H-transfer step from adsorbed SiH2(CH3)2 to the Ir(111) surface, SiH2(CH3)2* → SiH(CH3)2* + H*
functional: r2SCAN+rVV10//rev-vdW-DF2
remark: the same calculation in rev-vdW-DF2 missed its lab check; it probably has a faster way to split; no saddle, as the path falls straight to the products; a reactant or product has no intact minimum
Ea,app along the proposed path (gas-phase reactant as reference): -0.44 eV

BH2Cl/Ru(0001) adsorption system
functional: optB88-vdW//rev-vdW-DF2
remark: the same calculation in rev-vdW-DF2 missed its lab check
Ead (negative = bound): -2.43 eV
formation energy (gas-phase references: BH3, HCl, H2): -3.39 eV

Al interstitial in a-AlN, charge state q = +3, arithmetic mean over cells
functional: PBEsol on r2SCAN geometries
remark: not checked against measurements; a learned potential made the glass; a lower path may be missing
migration energy barrier to a distance of 10 Å, referenced to the lowest site: 3.40 eV

alpha-quartz SiO2 in P3221, Zr on Si's site next to interstitial O, charge 0, atom: O with 1 O at 1.52 Å, 1 Si at 1.68 Å and 1 Zr at 2.17 Å, bonded to the defect's own O
functional: HSE06 ΔSCF on r2SCAN geometries
remark: such values missed their lab check
O 1s core-level shift (CLS) referenced to the ideal bulk crystal: 1.54 eV

a-Ta2O5 with a surface OH coverage of 4.7 per nm², reaction Ru(PhEt)(Et-chd) → RuC8H12* + C8H10* (Ru(PhEt)(Et-chd) = (1-ethyl-1,4-cyclohexadiene)(ethylbenzene)ruthenium), in-plane cell area 1.27 nm²
functional: HSE06-D3(BJ)//r2SCAN+rVV10
remark: r2SCAN+rVV10 missed its lab check on barriers; a lower path may exist; crowded by its periodic images; one patch of a glass that a learned potential made; the saddle may be that of another motion; the slab has a lower form
Ea from the adsorbed state: 1.92 eV
transition-state energy relative to the separated reactants: 0.22 eV

HfO2 in P42/nmc, H on O's site
functional: DD-RSH-CAM
remark: this charge state isn't settled
dNN(H–Hf) at q = -5: 1.93 Å
off-center displacement of H (charge state -5): 1.24 Å

amorphous indium gallium zinc oxide with an atomic ratio of In:Ga:Zn = 2:2:1, O atom (bonded to 2 In and 1 Ga; 1.82 Å from the defect) at interstitial H (charge +1; as a hydroxyl; nearest metals In at 2.4 Å, In at 2.6 Å, Ga at 2.7 Å, In at 3.1 Å and In at 3.3 Å)
functional: LAK on r2SCAN geometries
remark: such values missed their lab check; a learned potential made the glass; includes a lasting rearrangement of the glass
¹⁷O quadrupole coupling C_Q (eQV_zz/h): 4.45 MHz

an isolated pair of neutral V and As atoms, lowest electronic state found, relative to the separate atoms
functional: scalar-relativistic CCSD(T)
remark: not checked against measurements
interatomic potential energy U(r) at r = 1.2 Å: 42.53 eV
interatomic potential energy U(r) at r = 1.3 Å: 26.69 eV
interatomic potential energy U(r) at r = 1.4 Å: 16.64 eV
interatomic potential energy U(r) at r = 1.5 Å: 10.07 eV
interatomic potential energy U(r) at r = 1.6 Å: 5.217 eV
interatomic potential energy U(r) at r = 1.8 Å: 0.206 eV

the reaction Ir(CH3)(CO)3* → Ir(CO)3* + CH3* on Al/Ir-terminated IrAl(110)
functional: rev-vdW-DF2
remark: this method puts whole depositions too far uphill
surface reaction energy ΔE, each adsorbate in its own cell: -0.18 eV

bulk ZrF4 crystal in C2/c, etch reaction ZrF4(s) + 4 Hhfac(g) → Zr(hfac)4(g) + 4 HF(g)
functional: ωB97M-V//r2SCAN+rVV10
remark: only r2SCAN+rVV10 has a lab check's verdict
ΔE_overall per atom removed: 1.83 eV

a Si dangling bond (backed by three N) near the interface of Si3N4 on the polar faces of Al0.25Ga0.75N, 5.1 Å into the amorphous Si3N4 from interface 2, the N face, (000-1), of Al0.25Ga0.75N against Si3N4, total charge 0, reaction: Si• + HF → Si-F + H
functional: HSE06
remark: one path at one site in one model; a higher saddle may be missing; more than one step, with one saddle converged; not checked against measurements
apparent activation energy relative to the separated neutral dangling bond and gas-phase HF: 0.30 eV

single bromine solute atom on a substitutional site 4.6 Å below the (100) surface of molybdenum
functional: rev-vdW-DF2
remark: this method missed its lab check on pure metals
E_sub (Br from HBr(g) − ½H2(g), Mo to Mo(s)): 3.85 eV